* Si(001)-(2×1) surface terminated with hydrogen except at the reaction site, band of the bend of GeH bonded to Ge and two Si (2 modes per cell) at the reacting site after the step GeH4(g) → GeH3* + H* (at the two atoms of one dimer (bare Ge and bare Ge)), supercell cross-section 2.4 nm²: r²SCAN+rVV10 (remark: the product may have lower forms) intensity-weighted average harmonic wavenumber 573 cm⁻¹, harmonic frequency ω of the deuterated analog (D for H) 409 cm⁻¹
* α-cristobalite SiO2(101) with 4.9 single silanols per nm², band of the antisymmetric deformation of CH3 bonded to O (6 modes per cell) at the reacting site after the step O-H* + Hf(OMe)4 → O-Hf(OMe)3* + MeOH, 1.6 nm² cell: r²SCAN+rVV10 (remark: such values missed their lab check in r2SCAN+rVV10; the product may have lower forms) intensity-weighted average harmonic wavenumber 1487 cm⁻¹, harmonic frequency ω of the deuterated analog (D for H) 1072 cm⁻¹